Simulation summary

We ran transition-state theory on rev-vdW-DF2//r2SCAN+rVV10 on the etch step HCl(g) → Cl (on 2 Ni) + H (on 1 Si) (HCl breaking its H-Cl bond) on clean NiSi(010) (Pnma setting, b the shortest axis) (A = 1.13 nm² per surface cell) (remark: not checked against measurements; the surface is metastable, as it has a lower form) and found that its common logarithm of the reaction frequency per free site in s⁻¹ at 600 °C, gas supplied at 1 Torr is 4.7. We ran optB88-vdW//rev-vdW-DF2 on CCHCH2CCCHCHC* dissociation into CHCCCH2CHC* and CHC* on Rh(211) (remark: not checked against measurements) and found that its reaction energy relative to isolated adsorbed species, without coadsorbate interactions is -0.32 eV. We ran CCSD(T)//ωB97X-D3(BJ) on the gas-phase dissociative ionization e⁻ + Si(nPr)Cl → Si(nPr)⁺ + Cl + 2 e⁻ (remark: not checked against measurements) and found that its thermochemical threshold at 0 K is 11.20 eV. We ran HSE06 on r2SCAN geometries on an In atom (with a share of the trapped electrons; neighbours O at 2.18, 2.25, 2.32 and 2.45 Å; nearest metal Zn at 2.91 Å; 2.85 Å from the defect) at an O vacancy holding one H (charge -1; as H on metal; the missing O was bonded to 1 In, 1 Ga and 2 Zn; nearest metals Ga at 1.9 Å, Zn at 2.0 Å, Zn at 2.3 Å, In at 2.9 Å and Zn at 3.5 Å) in a-InGaZnO (In:Ga:Zn = 1:3:6) (remark: such values missed their lab check, which had only other elements; a learned potential made the glass; it may ionize in a larger cell; metals trap two of the electrons, and in HSE06 such forms are almost never as stable as charge +1) and found that its ¹¹⁵In quadrupolar coupling constant C_Q is -285 MHz and its asymmetry η_Q of the quadrupole coupling tensor is 0.83.